| Compound | Space group | Functional | Remark | Result |
|---|---|---|---|---|
| Zr2AgAl | I4/mmm | DFT-r2SCAN | - | mean Bader atomic volume of zirconium 17.1 Å^3; mean Bader atomic volume of silver 23.4 Å^3; mean Bader atomic volume of aluminum 20.6 Å^3 |
| monoclinic Sr2AgIn3 | Cm, monoclinic | DFT-r2SCAN | - | Ag 4d orbital occupancy per atom 9.8; centre of gravity of the occupied Ag 4d states with respect to the Fermi energy -4.85 eV; In 5s orbital occupancy per atom 1.3; centre of gravity of the occupied In 5s states with respect to the Fermi energy -5.58 eV; In 5p orbital occupancy per atom 2.6; centre of gravity of the occupied In 5p states with respect to the Fermi energy -2.08 eV |
| Ni2Pt9Ag | P4/mmm | DFT-r2SCAN | - | magnetic moment per atom 0.00 μB/atom |
| tetragonal BaPr2MnS5 | I4/mcm, tetragonal | DFT-r2SCAN | 4f levels left out; 4f moments left out | dE_g/dP -43.2 meV/GPa; calculated band gap volume deformation potential 2.67 eV; calculated aV (lowest direct gap) 1.81 eV; slope of ln(magnetic moment) vs. ln(volume) 0.09; bulk modulus 61.9 GPa |
| monoclinic KFeGaF6 | C2/c, monoclinic | r2SCAN+U | - | depth of the other spin channel's band edge below the valence band maximum 1.92 eV; width of the fully spin-polarized energy window above the CBM 0.12 eV |
| beta-Zn2P2O7 | C2/m | DFT-r2SCAN | - | electron effective mass along b 0.42 m0; effective mass of conduction electrons along a direction inclined 34° to the reciprocal lattice vector a* 0.42 m0; me* (34° from [001]) 0.49 m0 |
| monoclinic La3Y2ScTe6 | C2/m, monoclinic | r2SCAN+rVV10 | - | CIE L* 52; CIELAB a* (+ red, − green) 18; b* coordinate in CIELAB colour space 14; chroma C* 23 |
| monoclinic C11H14O5 | P2_1, monoclinic | r2SCAN+rVV10 | - | first-neighbor distance r(H–O) 0.97 Å; first-neighbor distance r(C–H) 1.08 Å; first-neighbor distance r(C–O) 1.22 Å; shortest C–C bond length 1.39 Å |
| monoclinic KBa2P5O15 | Pc, monoclinic | r2SCAN shifted to the HSE06 gap | - | direct absorption edge (α = 1 μm⁻¹) 7.97 eV; calculated absorption onset relative to the band gap 0.84 eV; direct absorption edge (α = 10 μm⁻¹) 8.90 eV; α_direct at λ = 589 nm 0.00 per μm; ideal solar cell efficiency for a 0.5 μm thick absorber with direct absorption only 0.0 % |
| orthorhombic EuNpO3 | Pnma, orthorhombic | DFT-r2SCAN | - | electron effective mass along b 1.3 m0; a-axis electron effective mass 2.2 m0; effective mass of electrons along the crystallographic c axis 2.2 m0 |
| trigonal Tl2Zr(AsO4)2 | P-3, trigonal | DFT-r2SCAN | - | incompressibility 41 GPa |
| rhombohedral BaSrAsI | R3m, rhombohedral | r2SCAN + spin-orbit coupling | - | energy separation of the spin-split valence bands 0.00 meV; conduction-band spin splitting 0.00 meV; CB spin-splitting coefficient α 0.05 eV Å |
| LaIr2GaGe | P4/nmm | DFT-r2SCAN | - | La 5d orbital occupancy per atom 2.0; centre of gravity of the occupied La 5d states with respect to the Fermi energy -3.07 eV; La 4f orbital occupancy per atom 0.2; centre of gravity of the occupied La 4f states with respect to the Fermi energy -2.09 eV; Ir 5d orbital occupancy per atom 8.1; centre of gravity of the occupied Ir 5d states with respect to the Fermi energy -2.94 eV |
| orthorhombic C3H9Cl3MnN2O2 | Pca2_1, orthorhombic | DFT-HSE06 | - | calculated Eg (direct) 5.26 eV |
| tetragonal YCoSi3 | I4mm, tetragonal | DFT-r2SCAN | - | elastic stiffness constant C11 225 GPa; elastic stiffness constant C12 73.2 GPa; elastic stiffness constant C13 84.6 GPa; elastic stiffness constant C33 253 GPa; elastic stiffness constant C44 81.2 GPa; elastic stiffness constant C66 73.4 GPa |
| monoclinic Cu2NiGeS4 | C2, monoclinic | DFT-r2SCAN | - | enthalpy of formation -0.43 eV atom⁻¹ |
| orthorhombic Sr2RhIrAl4 | Amm2, orthorhombic | DFT-r2SCAN | - | CIE L* 76; CIELAB a* (+ red, − green) 4; b* coordinate in CIELAB colour space 13; chroma C* 13 |
| monoclinic Ca2CoNbO6 | P2_1/m, monoclinic | r2SCAN+U | - | first-neighbor distance r(Co–O) 1.96 Å; first-neighbor distance r(Nb–O) 1.97 Å; first-neighbor distance r(Ca–O) 2.33 Å |
| Mg2In3Ga | Pmm2 | DFT-r2SCAN | elastically unstable | elastic stiffness constant C44 17.5 GPa; elastic stiffness constant C55 -4.2 GPa; elastic stiffness constant C66 17.3 GPa |
| Zr2TaZn | Pmmm | DFT-r2SCAN | - | Re(ε) at 633 nm -4.9; imaginary permittivity ε″ at 633 nm 24 |
| orthorhombic Mg8Pt2Zn | Immm, orthorhombic | DFT-r2SCAN | - | bare conduction-electron plasma energy Ep 5.50 eV; lowest unscreened intraband plasma energy over electric-field directions 4.71 eV; lowest plasmon frequency 12.21 eV; plasmonic FOM (−Re ε/Im ε) at 633 nm 0.67; percentage of solar radiation absorbed by an opaque slab 26 %; T_lum (film thickness 10 nm) 23 % |
| orthorhombic Sc6Ru5Ge | Immm, orthorhombic | DFT-r2SCAN | - | ħω_p 3.93 eV; root-mean-square Fermi velocity 5.65 ×10⁵ m/s; resistivity–mean free path product (ρλ) 18.9 ×10⁻¹⁶ Ω m²; minimum plasma frequency 2.78 eV; ħω_p (max) 5.25 eV; resistivity–mean free path product along the best axis 11.4 ×10⁻¹⁶ Ω m² |
| rhombohedral RbLaNb6Cl18 | R3, rhombohedral | r2SCAN+rVV10 | - | Rb 4p orbital occupancy per atom 6.0; Rb 4p-band center vs. VBM (occupied states) -11.20 eV; La 5d orbital occupancy per atom 1.5; La 4f orbital occupancy per atom 0.2; La 4f-band center vs. VBM (occupied states) -3.31 eV; Nb 4d orbital occupancy per atom 3.8 |
| monoclinic Rb2VI4Cl2 | C2/m, monoclinic | r2SCAN+U+rVV10 | - | largest sphere-integrated spin magnetic moment 1.03 μB |
| hexagonal LaRh4Ga6 | P-6m2, hexagonal | DFT-r2SCAN | - | C_abs/V of a small sphere in water (400–700 nm) 19 μm²/μm³; C_abs/V of a small sphere in water (700–1350 nm) 4.2 μm²/μm³ |
| cubic Cs2LiGdAt6 | Fm-3m, cubic | r2SCAN+rVV10 | - | enthalpy of formation -1.41 eV atom⁻¹ |
| orthorhombic LaPd5Sn2 | Immm, orthorhombic | DFT-r2SCAN | - | imaginary part of the interband dielectric function at 0.5 eV 52; imaginary part of the interband dielectric function at 0.75 eV 27; imaginary part of the interband dielectric function at 1 eV 29; imaginary part of the interband dielectric function at 1.25 eV 28; imaginary part of the interband dielectric function at 1.5 eV 20; imaginary part of the interband dielectric function at 2 eV 15 |
| cubic Ta3Zn3C | Fd-3m, cubic | DFT-r2SCAN | - | C_abs/V of a small sphere in water (400–700 nm) 13 μm²/μm³; C_abs/V of a small sphere in water (700–1350 nm) 4.8 μm²/μm³ |
| Na2LaPuS4 | P2/m | DFT-r2SCAN | - | calculated Eg (direct) 0.80 eV; calculated Eg^SOC 0.61 eV |
| tetragonal HfAg2 | I4/mmm, tetragonal | DFT-r2SCAN | - | magnetic moment per atom 0.12 μB/atom |
| monoclinic Zr2CoSn2 | C2/m, monoclinic | DFT-r2SCAN | - | G 57.9 GPa; elastic modulus (E) 149 GPa; negative ratio of transverse to axial strain 0.28; D_calc 7.89 g/cc; bulk modulus 113 GPa; universal anisotropy factor AU 0.59 |
| orthorhombic Ti2Mo4Si5 | Ibam, orthorhombic | DFT-r2SCAN | - | enthalpy of formation -0.57 eV atom⁻¹ |